{"formula": "a 6-atom Re cluster on graphene", "case": "lowest form found, unreacted with the surface", "xc": "PBEsol", "remark": "the same calculation in r2SCAN+rVV10 missed its lab check", "energy gain per atom on clustering of isolated adatoms (positive if clustering is favorable) [eV]": 5.23, "energy to remove one atom from the cluster as an isolated adatom [eV]": 7.24, "per-atom energy with the bulk metal as zero [eV]": 3.47, "Eb = (E_slab + n E_atom − E_cluster/slab)/n [eV]": 5.32, "dissociation energy into adsorbed 4-atom and 2-atom clusters [eV]": 6.97, "dissociation energy into adsorbed 3-atom and 3-atom clusters [eV]": 7.78}
{"formula": "Ir_3/CH3–Si(111) (one CH3 on each top-layer Si atom)", "case": "lowest-energy structure found, unreacted with the surface", "xc": "r²SCAN+rVV10", "remark": "this method missed its lab check; may include a change of the surface itself; an atom lies within the surface; includes the cost of raising sunken adatoms to the surface; rests on an intact structure that is metastable against reacting with the surface", "energy gain per atom on clustering of isolated adatoms (positive if clustering is favorable) [eV]": -0.51, "energy to remove one atom from the cluster as an isolated adatom [eV]": 0.92}
{"formula": "4-atom Cu cluster on the Ir(111) surface", "case": "lowest-energy structure found, unreacted with the surface", "xc": "RPBE", "remark": "the same calculation in r2SCAN+rVV10 missed its lab check", "energy gain per atom on clustering of isolated adatoms (positive if clustering is favorable) [eV]": 0.16, "energy to remove one atom from the cluster as an isolated adatom [eV]": 0.21, "per-atom energy with the bulk metal as zero [eV]": 0.14, "Eb = (E_slab + n E_atom − E_cluster/slab)/n [eV]": 2.90, "dissociation energy into adsorbed 2-atom and 2-atom clusters [eV]": 0.42}
{"formula": "2-atom Mo cluster on bare C54-TiSi2(001)", "case": "lowest-energy structure found, unreacted with the surface", "xc": "PBEsol", "remark": "the same calculation in r2SCAN+rVV10 missed its lab check; rests on an intact structure that is metastable against reacting with the surface; the thin slab distorts; the surface is metastable, as it has a lower form", "energy gain per atom on clustering of isolated adatoms (positive if clustering is favorable) [eV]": 0.42, "energy to remove one atom from the cluster as an isolated adatom [eV]": 0.84, "per-atom energy with the bulk metal as zero [eV]": 1.67, "Eb = (E_slab + n E_atom − E_cluster/slab)/n [eV]": 5.45}
{"formula": "cluster of 3 platinum atoms on the ruthenium (0001) surface with a quarter monolayer of oxygen ordered (2×2) in hcp hollow sites", "case": "lowest-energy structure found, unreacted with the surface", "xc": "RPBE", "remark": "the same calculation in r2SCAN+rVV10 missed its lab check", "energy gain per atom on clustering of isolated adatoms (positive if clustering is favorable) [eV]": 0.20, "per-atom energy with the bulk metal as zero [eV]": 0.71, "Eb = (E_slab + n E_atom − E_cluster/slab)/n [eV]": 4.11}
{"formula": "antimony cluster (n = 5) on a monolayer WSe2 support", "case": "lowest-energy structure found, unreacted with the surface", "xc": "PBEsol", "remark": "the same calculation in r2SCAN+rVV10 missed its lab check", "energy gain per atom on clustering of isolated adatoms (positive if clustering is favorable) [eV]": 2.30, "energy to remove one atom from the cluster as an isolated adatom [eV]": 1.70, "Eb = (E_slab + n E_atom − E_cluster/slab)/n [eV]": 2.54, "dissociation energy into adsorbed 3-atom and 2-atom clusters [eV]": 2.50}
{"formula": "4-atom W cluster on the Ta(110) surface", "case": "lowest-energy structure found, unreacted with the surface", "xc": "PBEsol", "remark": "the same calculation in r2SCAN+rVV10 missed its lab check", "energy gain per atom on clustering of isolated adatoms (positive if clustering is favorable) [eV]": 0.69, "energy to remove one atom from the cluster as an isolated adatom [eV]": 1.25, "per-atom energy with the bulk metal as zero [eV]": 1.21, "Eb = (E_slab + n E_atom − E_cluster/slab)/n [eV]": 7.93, "dissociation energy into adsorbed 2-atom and 2-atom clusters [eV]": 1.64}
{"formula": "a 2-atom W cluster on α-cristobalite SiO2(101) with 4.9 NH2 per nm²", "case": "lowest form found, unreacted with the surface", "xc": "rev-vdW-DF2", "remark": "the same calculation in r2SCAN+rVV10 missed its lab check; may include a change of the surface itself; rests on an intact structure that is metastable against reacting with the surface; the surface is metastable, as it has a lower form", "energy gain per atom on clustering of isolated adatoms (positive if clustering is favorable) [eV]": 2.31, "energy to remove one atom from the cluster as an isolated adatom [eV]": 4.62}
{"formula": "homoepitaxial Pt cluster of 4 atoms on Pt(111)", "case": "lowest-energy structure found, unreacted with the surface", "xc": "PBEsol", "remark": "the same calculation in r2SCAN+rVV10 missed its lab check", "energy gain per atom on clustering of isolated adatoms (positive if clustering is favorable) [eV]": 0.46, "energy to remove one atom from the cluster as an isolated adatom [eV]": 0.58, "per-atom energy with the bulk metal as zero [eV]": 0.96, "dissociation energy into adsorbed 2-atom and 2-atom clusters [eV]": 0.99}
{"formula": "a 2-atom Au cluster on Rh(111)", "case": "lowest form found, unreacted with the surface", "xc": "RPBE", "remark": "the same calculation in r2SCAN+rVV10 missed its lab check", "energy gain per atom on clustering of isolated adatoms (positive if clustering is favorable) [eV]": 0.03, "energy to remove one atom from the cluster as an isolated adatom [eV]": 0.07, "per-atom energy with the bulk metal as zero [eV]": -0.02, "Eb = (E_slab + n E_atom − E_cluster/slab)/n [eV]": 2.48}
{"formula": "manganese cluster (n = 4) on a monolayer WS2 support", "case": "lowest-energy structure found, unreacted with the surface", "xc": "PBEsol", "remark": "the same calculation in r2SCAN+rVV10 missed its lab check", "energy gain per atom on clustering of isolated adatoms (positive if clustering is favorable) [eV]": 1.12, "energy to remove one atom from the cluster as an isolated adatom [eV]": 1.47, "Eb = (E_slab + n E_atom − E_cluster/slab)/n [eV]": 2.14}
{"formula": "W_4 on clean monoclinic HfO2(-111)", "case": "lowest-energy structure found, unreacted with the surface", "xc": "HSE06+D3(BJ)//r²SCAN+rVV10", "remark": "the same calculation in r2SCAN+rVV10 missed its lab check; rests on an intact structure that is metastable against reacting with the surface", "energy gain per atom on clustering of isolated adatoms (positive if clustering is favorable) [eV]": 2.79, "dissociation energy into adsorbed 2-atom and 2-atom clusters [eV]": 4.99}
{"formula": "6-atom Cu cluster on TiN(111) capped by 1 ML O occupying the N sites of the following layer", "case": "lowest-energy structure found, unreacted with the surface", "xc": "PBEsol", "remark": "the same calculation in r2SCAN+rVV10 missed its lab check; an idealized termination", "energy gain per atom on clustering of isolated adatoms (positive if clustering is favorable) [eV]": 0.73, "energy to remove one atom from the cluster as an isolated adatom [eV]": 1.42, "per-atom energy with the bulk metal as zero [eV]": 1.34, "Eb = (E_slab + n E_atom − E_cluster/slab)/n [eV]": 2.73, "dissociation energy into adsorbed 4-atom and 2-atom clusters [eV]": 2.25, "dissociation energy into adsorbed 3-atom and 3-atom clusters [eV]": 1.70}
{"formula": "W 2-atom cluster on dimerized Ge(100)-(2×1) carrying a single H on every dimer atom", "case": "most stable structure found, including reactions with the surface", "xc": "rev-vdW-DF2", "remark": "the same calculation in r2SCAN+rVV10 missed its lab check; it reacts with the surface, and a lower structure may well be missing", "energy gain per atom on clustering of isolated adatoms (positive if clustering is favorable) [eV]": 1.15, "per-atom energy with the bulk metal as zero [eV]": 2.33, "Eb = (E_slab + n E_atom − E_cluster/slab)/n [eV]": 6.40}
{"formula": "6-atom gold cluster supported on the bare (10-10) surface of wurtzite ZnO", "case": "lowest-energy structure found, unreacted with the surface", "xc": "r²SCAN+rVV10", "remark": "this method missed its lab check; a larger cell may hold a lower, longer shape", "energy gain per atom on clustering of isolated adatoms (positive if clustering is favorable) [eV]": 1.11, "energy to remove one atom from the cluster as an isolated adatom [eV]": 1.75, "per-atom energy with the bulk metal as zero [eV]": 0.94, "Eb = (E_slab + n E_atom − E_cluster/slab)/n [eV]": 2.87, "dissociation energy into adsorbed 4-atom and 2-atom clusters [eV]": 0.77, "dissociation energy into adsorbed 3-atom and 3-atom clusters [eV]": 2.09}
{"formula": "Ru6 cluster adsorbed on the bare WC(0001) surface with W termination", "case": "lowest-energy structure found, unreacted with the surface", "xc": "r²SCAN+rVV10", "remark": "this method missed its lab check", "energy gain per atom on clustering of isolated adatoms (positive if clustering is favorable) [eV]": 0.47, "energy to remove one atom from the cluster as an isolated adatom [eV]": 1.09, "per-atom energy with the bulk metal as zero [eV]": 0.23, "Eb = (E_slab + n E_atom − E_cluster/slab)/n [eV]": 6.44, "dissociation energy into adsorbed 3-atom and 3-atom clusters [eV]": 1.44}
{"formula": "W_6 cluster on a 1T-HfS2 monolayer", "case": "lowest-energy structure found, unreacted with the surface", "xc": "HSE06+D3(BJ)//r²SCAN+rVV10", "remark": "the same calculation in r2SCAN+rVV10 missed its lab check; rests on an intact structure that is metastable against reacting with the surface", "energy gain per atom on clustering of isolated adatoms (positive if clustering is favorable) [eV]": 0.83, "Eb = (E_slab + n E_atom − E_cluster/slab)/n [eV]": 5.31, "dissociation energy into adsorbed 4-atom and 2-atom clusters [eV]": 4.28}
{"formula": "supported Al_4 cluster on θ-TaN(0001) terminated by a complete NH layer at the next N positions", "case": "lowest-energy structure found, unreacted with the surface", "xc": "RPBE", "remark": "the same calculation in r2SCAN+rVV10 missed its lab check; rests on an intact structure that is metastable against reacting with the surface; an idealized termination", "energy gain per atom on clustering of isolated adatoms (positive if clustering is favorable) [eV]": -0.40, "energy to remove one atom from the cluster as an isolated adatom [eV]": -0.54, "per-atom energy with the bulk metal as zero [eV]": 0.60, "Eb = (E_slab + n E_atom − E_cluster/slab)/n [eV]": 2.56, "dissociation energy into adsorbed 2-atom and 2-atom clusters [eV]": -0.28}
{"formula": "4-atom ruthenium cluster on the bare (0001) face of β-Si3N4", "case": "lowest-energy structure found, unreacted with the surface", "xc": "HSE06+D3(BJ)//r²SCAN+rVV10", "remark": "the same calculation in r2SCAN+rVV10 missed its lab check; the surface is metastable, as it has a lower form", "energy gain per atom on clustering of isolated adatoms (positive if clustering is favorable) [eV]": -0.08, "Eb = (E_slab + n E_atom − E_cluster/slab)/n [eV]": 5.02, "dissociation energy into adsorbed 2-atom and 2-atom clusters [eV]": 0.23}
{"formula": "clean α-MoO3(010) surface with an adsorbed Cu_4 cluster", "case": "lowest-energy structure found, unreacted with the surface", "xc": "HSE06+D3(BJ)//r²SCAN+rVV10", "remark": "the same calculation in r2SCAN+rVV10 missed its lab check; may include a change of the surface itself; the program warned about an electronic state", "energy gain per atom on clustering of isolated adatoms (positive if clustering is favorable) [eV]": 0.24, "Eb = (E_slab + n E_atom − E_cluster/slab)/n [eV]": 2.53, "dissociation energy into adsorbed 2-atom and 2-atom clusters [eV]": 0.68}
{"formula": "a 2-atom Co cluster on Si0.5Ge0.5(100)-(2×1), with one H on each dimer atom", "case": "lowest form found, including any reaction with the surface", "xc": "r²SCAN+rVV10", "remark": "this method missed its lab check; an atom lies within the surface; includes the cost of raising sunken adatoms to the surface; it reacts with the surface, and a lower structure may well be missing", "energy gain per atom on clustering of isolated adatoms (positive if clustering is favorable) [eV]": 0.09}
{"formula": "2-atom Bi cluster on a single sheet of h-BN", "case": "lowest-energy structure found, unreacted with the surface", "xc": "PBEsol", "remark": "the same calculation in r2SCAN+rVV10 missed its lab check", "energy gain per atom on clustering of isolated adatoms (positive if clustering is favorable) [eV]": 1.54, "energy to remove one atom from the cluster as an isolated adatom [eV]": 3.08, "Eb = (E_slab + n E_atom − E_cluster/slab)/n [eV]": 1.59}
{"formula": "3-atom W cluster on the Ag(111) surface", "case": "lowest-energy structure found, unreacted with the surface", "xc": "r²SCAN+rVV10", "remark": "this method missed its lab check; rests on an intact structure that is metastable against reacting with the surface", "energy gain per atom on clustering of isolated adatoms (positive if clustering is favorable) [eV]": 2.40, "energy to remove one atom from the cluster as an isolated adatom [eV]": 4.03, "per-atom energy with the bulk metal as zero [eV]": 3.61, "Eb = (E_slab + n E_atom − E_cluster/slab)/n [eV]": 4.74}
{"formula": "a 6-atom Ir cluster on bare TaC(100)", "case": "lowest form found, unreacted with the surface", "xc": "PBEsol", "remark": "the same calculation in r2SCAN+rVV10 missed its lab check", "energy gain per atom on clustering of isolated adatoms (positive if clustering is favorable) [eV]": 0.86, "per-atom energy with the bulk metal as zero [eV]": 1.06, "Eb = (E_slab + n E_atom − E_cluster/slab)/n [eV]": 7.32, "dissociation energy into adsorbed 4-atom and 2-atom clusters [eV]": 0.91, "dissociation energy into adsorbed 3-atom and 3-atom clusters [eV]": 0.68}
{"formula": "Cu4 cluster on freestanding monolayer MoS2 with one in 16 top S atoms missing", "case": "lowest-energy structure found, unreacted with the surface", "xc": "PBEsol", "remark": "the same calculation in r2SCAN+rVV10 missed its lab check; each separated part has a vacancy of its own", "energy gain per atom on clustering of isolated adatoms (positive if clustering is favorable) [eV]": -0.19, "energy to remove one atom from the cluster as an isolated adatom [eV]": 0.02, "dissociation energy into adsorbed 2-atom and 2-atom clusters [eV]": 0.66}
{"formula": "a 2-atom Cu cluster on hydroxylated α-Al2O3(0001), with 15.3 bridging OH per nm²", "case": "lowest form found, unreacted with the surface", "xc": "r²SCAN+rVV10", "remark": "this method missed its lab check", "energy gain per atom on clustering of isolated adatoms (positive if clustering is favorable) [eV]": 0.84, "energy to remove one atom from the cluster as an isolated adatom [eV]": 1.69, "per-atom energy with the bulk metal as zero [eV]": 2.19, "Eb = (E_slab + n E_atom − E_cluster/slab)/n [eV]": 1.95}
{"formula": "Mo_4 adsorbed on pristine rutile TiO2(110)", "case": "lowest-energy structure found, unreacted with the surface", "xc": "r²SCAN+rVV10", "remark": "this method missed its lab check; depends on the slab's thickness", "energy gain per atom on clustering of isolated adatoms (positive if clustering is favorable) [eV]": 1.38, "energy to remove one atom from the cluster as an isolated adatom [eV]": 2.55, "per-atom energy with the bulk metal as zero [eV]": 2.18, "Eb = (E_slab + n E_atom − E_cluster/slab)/n [eV]": 3.81, "dissociation energy into adsorbed 2-atom and 2-atom clusters [eV]": 2.54}
{"formula": "a 4-atom W cluster on Cu(111)", "case": "lowest form found, unreacted with the surface", "xc": "r²SCAN+rVV10", "remark": "this method missed its lab check; rests on an intact structure that is metastable against reacting with the surface", "energy gain per atom on clustering of isolated adatoms (positive if clustering is favorable) [eV]": 2.45, "energy to remove one atom from the cluster as an isolated adatom [eV]": 3.07, "per-atom energy with the bulk metal as zero [eV]": 2.76, "Eb = (E_slab + n E_atom − E_cluster/slab)/n [eV]": 5.59, "dissociation energy into adsorbed 2-atom and 2-atom clusters [eV]": 3.91}
{"formula": "4-atom Au cluster on the W(110) surface", "case": "lowest-energy structure found, unreacted with the surface", "xc": "PBEsol", "remark": "the same calculation in r2SCAN+rVV10 missed its lab check; a larger cell may hold a lower, longer shape", "energy gain per atom on clustering of isolated adatoms (positive if clustering is favorable) [eV]": 0.05, "energy to remove one atom from the cluster as an isolated adatom [eV]": 0.05, "per-atom energy with the bulk metal as zero [eV]": -0.44, "Eb = (E_slab + n E_atom − E_cluster/slab)/n [eV]": 4.17, "dissociation energy into adsorbed 2-atom and 2-atom clusters [eV]": 0.06}
{"formula": "tungsten cluster (n = 4) on a bare GaN(10-10) substrate", "case": "lowest-energy structure found, unreacted with the surface", "xc": "rev-vdW-DF2", "remark": "the same calculation in r2SCAN+rVV10 missed its lab check; rests on an intact structure that is metastable against reacting with the surface; the flat form isn't level", "energy gain per atom on clustering of isolated adatoms (positive if clustering is favorable) [eV]": 1.09, "energy to remove one atom from the cluster as an isolated adatom [eV]": 1.83, "per-atom energy with the bulk metal as zero [eV]": 2.68, "Eb = (E_slab + n E_atom − E_cluster/slab)/n [eV]": 6.06, "dissociation energy into adsorbed 2-atom and 2-atom clusters [eV]": 1.88}
{"formula": "2-atom Ta cluster on the Ti(0001) surface", "case": "lowest-energy structure found, unreacted with the surface", "xc": "r²SCAN+rVV10", "remark": "this method missed its lab check; the slab's magnetism may be an artefact", "energy gain per atom on clustering of isolated adatoms (positive if clustering is favorable) [eV]": 0.43, "energy to remove one atom from the cluster as an isolated adatom [eV]": 0.86, "per-atom energy with the bulk metal as zero [eV]": 1.93, "Eb = (E_slab + n E_atom − E_cluster/slab)/n [eV]": 6.38}
{"formula": "indium cluster (n = 4) on a bare AlN(10-10) substrate", "case": "lowest-energy structure found, unreacted with the surface", "xc": "PBEsol", "remark": "the same calculation in r2SCAN+rVV10 missed its lab check", "energy gain per atom on clustering of isolated adatoms (positive if clustering is favorable) [eV]": 0.51, "energy to remove one atom from the cluster as an isolated adatom [eV]": 0.90, "Eb = (E_slab + n E_atom − E_cluster/slab)/n [eV]": 2.56, "dissociation energy into adsorbed 2-atom and 2-atom clusters [eV]": 1.13}